At the r2SCAN level, PbPa2C (R-3m) shows a G of 46 GPa and a Young's modulus E of 118 GPa.

At the HSE06 level, Al6Ni5O14 (Pmma) shows a computed electronic band gap of 4.72 eV.